First-principles data

HSE06 hybrid DFT run on orthorhombic MnFe2Co3 (Cmmm), (010) slab, thickness t = 4.0 Å (remark: doubtful: the cells may be in different spin or electronic states, so their differences needn't come from the stated change) finished: work function = 4.63 eV